h-boron nitride (space group P6_3/mmc, No. 194), N-on-B antisite paired with a substitutional Be impurity at the B site, at the measured lattice, charge 0, spin 1/2, about Cs symmetry, nucleus: N with 3 N at 1.34 to 1.40 Å, part of the defect and with the most spin by DD-PBE0 on HSE06 geometries => isotropic hyperfine parameter A_iso of ¹⁴N 37.2 MHz, ¹⁴N anisotropic hyperfine constant b (A∥ = a + 2b) 31.7 MHz, C_Q(¹⁴N) -5.75 MHz, N↑ − N↓ in the atom's Voronoi cell 0.456 electrons
wurtzite aluminum nitride, substitutional Ca impurity at the Al site paired with a substitutional Be impurity at the Al site, charge -1, spin 1/2, about C1 symmetry, nucleus: N with 1 Be at 1.79 Å, 2 Al at 1.90 to 1.92 Å and 1 Ca at 2.21 Å, with the most spin by PBEsol on HSE06 geometries => isotropic hyperfine parameter A_iso of ¹⁴N 20.8 MHz, ¹⁴N anisotropic hyperfine constant b (A∥ = a + 2b) 28.5 MHz, C_Q(¹⁴N) 3.79 MHz, N↑ − N↓ in the atom's Voronoi cell 0.605 electrons
wurtzite gallium nitride (space group P6_3mc, No. 186), interstitial H paired with a substitutional Sn impurity at the Ga site, charge +1, spin 1/2, about Cs symmetry, nucleus: N with 1 H at 1.03 Å and 3 Ga at 1.97 Å, 2.54 Å from the atom with the most spin by DD-PBE0 on HSE06 geometries (remark: this charge is never the stable one) => isotropic hyperfine parameter A_iso of ¹⁴N 108 MHz, ¹⁴N anisotropic hyperfine constant b (A∥ = a + 2b) 1.65 MHz, C_Q(¹⁴N) 1.60 MHz, N↑ − N↓ in the atom's Voronoi cell 0.096 electrons